Calculated properties

HSE06 hybrid DFT predicts that a disordered solid solution of ZrxHf1−xO2 (x = 0.9) [P2_1/c] has a computed bandgap of 5.23 eV.
DD-RSH-CAM predicts that a Se vacancy (VSe) in Zn2SnSe4 [I-4] has a (+/2+) thermodynamic transition level above the valence band edge of 0.57 eV, a (+/2+) thermodynamic transition level below the conduction band edge of 1.57 eV, a (0/+) thermodynamic transition level above the valence band edge of 0.66 eV and a (0/+) thermodynamic transition level below the conduction band edge of 1.49 eV.
r²SCAN with HSE06 band edges predicts that a N vacancy (VN) in Cs(NH3)NH2 [Pnma] (Wyckoff site 4c, atomic coordinates 0.49, 0.25, 0.74) (remark: further charges may be stable) has a (0/+) thermodynamic transition level above the valence band edge of 3.81 eV and a (0/+) thermodynamic transition level below the conduction band edge of 0.12 eV.
r2SCAN meta-GGA gives the (112) surface of BaPdF4 [I4/mcm] (ending in F over 2 F) an outward relaxation of surface F atoms relative to the slab center of -0.13 angstrom.
HSE06 hybrid DFT predicts that the (10-1) surface of Cu4Ga3AlSe8 [P1] (ending in Cu2Ga2Se4 over Cu2GaAlSe4, from the bulk band edges) has a CBM depth below vacuum of 4.13 eV.
r²SCAN+rVV10 gives SbOF3 [Immm] a 1L electron affinity of 6.76 eV, a geometric thickness of one layer (without vdW radii) of 3.72 angstrom, a d_interlayer (bulk) of 4.07 angstrom and a d_min (interlayer, atom to atom) of 2.79 angstrom.
r²SCAN+rVV10 with HSE06 band edges gives a Mn-for-Zn substitution (MnZn) in stannite-type Cu2ZnSiTe4 a number of unpaired electrons in the 0 charge state of 5.
HSE06 hybrid DFT gives CdC6O4Cl2·3H2O (011) [C2/c] (top layer O (out of OH), then H (out of OH) and Cl, from the bulk band edges) a CBM depth below vacuum of 4.91 eV.
r2SCAN meta-GGA predicts that a neutral Ge vacancy in Fe13Ge3 [Pm-3m] (Ge-rich) (remark: ends as Fe on Ge's site beside a vacancy of Fe) has an unrelaxed defect formation energy of 2.57 eV and a Δμ_tot of 1.1 μB.
HSE06 hybrid DFT gives Bi2Pd(SeO3)4 (100) [P2_1/c] (top layer O, then BiO, from the bulk band edges) a CBM depth below vacuum of 3.73 eV.
HSE06 hybrid DFT gives the (001) surface of β-CdP2 [P43212] (ending in Cd over P, from the bulk band edges) an ionization potential (IP) of 5.01 eV.
r²SCAN+rVV10 with HSE06 band edges predicts that an In vacancy (VIn) in AgMg2InSe4 [I-42m] (remark: further charges may be stable) has a luminescence band width at room temperature for capture of a hole by the defect with charge -1 of 0.43 eV.